Simulation summary

HfSnPtSe6 (R3); HSE06+D3; calculated smallest valence-to-conduction band gap at the same k-point: 1.986 eV
NaLi3Au4Br8 (R-3m), -1.2% biaxial strain in the (0001) plane; PBEsol; calculated electronic band gap: 2.4 eV
Fe4AlSi3 (P4/mmm); MS-PBEl; spectral reflectance at 589 nm: 41.98 %; optical constant n at 589 nm: 3.966; Im(ñ) at 589 nm: 1.637; optical constant n at 193 nm: 3.346; Im(ñ) at 193 nm: 1.927
InScLa2N (P4/mmm, tetragonal); r2SCAN; E_form: -1.1 eV per atom
Hg3BeSeTe3 (Amm2, orthorhombic), at 3 GPa; r2SCAN; a: 4.307 angstrom; unit-cell edge length b: 8.675 angstrom; lattice parameter c: 12.34 angstrom; ρ: 7.726 g cm⁻³; mean NN distance: 2.535 angstrom; shortest Be nearest-neighbour distance: 2.416 angstrom
In3Ag5 (C2/m, monoclinic); PBEsol (remark: doubtful: the cells may differ in a second way, such as a distortion that only some of them made, so their differences needn't come from the stated change); D(E) averaged from about 0.2 eV below to about 0.2 eV above EF: 0.284 states/eV per atom
Zn3BeSe4 (P-43m, cubic), +1.5% uniaxial strain along [001]; MS-B86bl; calculated smallest valence-to-conduction band gap at the same k-point: 2.142 eV
Al2Ga5Sb7 (I-4m2, tetragonal); r2SCAN-L; me*: 0.04 m_e
Y4IrS3 (Cmmm); AM05; D(E) averaged from about 0.2 eV below to about 0.2 eV above EF: 0.641 states/eV per atom
CaB2S4 (I4/m, tetragonal); r2SCAN; E_form: -1.0 eV per atom
W2Ti3 (R-3m, rhombohedral); MACE-MPA-0 (machine-learned potential); E_form: 0.0 eV per atom
ordered Mn8Sn0.5Ge0.5 (C2/m, monoclinic), +2.4% uniaxial strain along [010]; HSE06; E_strained − E_unstrained: 4.125 meV atom⁻¹; σ (uniaxial, tension positive): 3.817 GPa
K2SrPbSi2O7 (P3); PBEsol; median of the optical transition energies: 8.656 eV
InYSr2Te4 (P2/m, monoclinic); HSE06; atomic volume: 35 Å³/atom
RbUO3Cl (P21/m), +2% uniaxial strain along [100]; PET-OMat-S (machine-learned potential); E_strained − E_unstrained: 1.027 meV atom⁻¹; σ (uniaxial, tension positive): 0.778 GPa
cesium hexafluorotantalate(V) (CsTaF6) (R-3m, rhombohedral); HSE06; strong-absorption edge at α = 10 × 10⁴ cm⁻¹: 8.876 eV; spectral reflectance at 589 nm: 3.149 %; optical constant n at 589 nm: 1.431; Im(ñ) at 589 nm: 0.000; optical constant n at 193 nm: 1.545; Im(ñ) at 193 nm: 0.000
VSnO4 (Pmc21); r2SCAN; atomic volume: 12 Å³/atom
MnLa3Sb5 (P63/mcm, hexagonal), on the lattice of La3TiSb5; PBEsol; mean NN distance: 2.981 angstrom; ⟨d⟩ from the Mn site to its 8 NNs: 2.865 angstrom
C12H4I4O2S4 (P-1, triclinic); r2SCAN+D3(BJ) (remark: without LO-TO splitting); highest Γ-point phonon frequency: 3225 cm^-1
MgGeZn2O4 (I-42m, tetragonal); PBEsol; ρ: 4.755 g cm⁻³; mean NN distance: 2.001 angstrom; a: 4.704 angstrom; lattice parameter c: 9.205 angstrom; ⟨d⟩ from the Ge site to its 4 NNs: 2.134 angstrom
Ga4CuIr3La2 (P-4m2, tetragonal), -1% biaxial strain in the (110) plane; r2SCAN; a: 4.263 angstrom; lattice parameter c: 10.35 angstrom; ρ: 10.57 g cm⁻³; mean NN distance: 2.648 angstrom; shortest La nearest-neighbour distance: 3.210 angstrom; longest La–X distance (X = first-shell neighbor): 3.360 angstrom
niobium arsenide (NbAs) (Cmcm, orthorhombic); PBEsol+DMFT; largest screened d-shell local moment in the paramagnetic phase: 0.068 μB; largest instantaneous d-shell moment m_inst: 1.731 μB; mass enhancement m*/m: 1.092
Mg3HfTi2Ag6 (Cmmm), +2% uniaxial strain along [100]; HSE06; net magnetic moment μ: 0.3 μ_B/atom
RhSrO3 (P63/mmc, hexagonal); PBEsol; frequency of the lowest Γ-point optical mode (negative values denote imaginary frequencies): -65.57 cm^-1; spectral reflectance at 589 nm: 19.70 %; optical constant n at 589 nm: 2.588; Im(ñ) at 589 nm: 0.133; optical constant n at 193 nm: 1.675
BeZn2SSe2 (Imm2); PBEsol; compression modulus: 74 GPa
plutonium (Pu) (Fm-3m, cubic); LDA (remark: not the ground state); D(E) averaged from about 0.2 eV below to about 0.2 eV above EF: 4.726 states/eV per atom; mean Fermi speed: 2.061 10⁵ m/s; degree of spin polarisation around EF: 66.99 %; maximum local spin moment: 3.631 μB
Sn6Se5Te (P-3m1, trigonal); WC; calculated electronic band gap: 0.0 eV
Lu2SSe2 (Immm, orthorhombic), +2% uniaxial strain along [001]; r2SCAN; calculated electronic band gap: 1.3 eV
MoWSi3C5 (R3m, rhombohedral); vdW-DF-cx (remark: doubtful: it includes the strain energy of another functional's geometry); E_form: 0.2 eV per atom
Sn3Ge12Pb (P3m1, trigonal), -0.5% uniaxial strain along [11-20]; r2SCAN; ⟨ε⊥⟩: 0.139 %
LaCsSeTe (R3m, rhombohedral); SevenNet-0 (machine-learned potential); C44: 13.13 GPa; Voigt-Reuss-Hill Poisson ratio ν_VRH: 0.284; longitudinal sound velocity vl (polycrystalline): 2.974 km/s; speed of sound (shear waves, polycrystal): 1.633 km/s; Debye temperature from elastic wave velocities: 157.7 K
GaCo2Ge (Fm-3m, cubic), +2.25% uniaxial strain along [111], other dimensions held; PET-OMat-S (machine-learned potential); E_strained − E_unstrained: 3.914 meV atom⁻¹; σ (uniaxial, tension positive): 4.328 GPa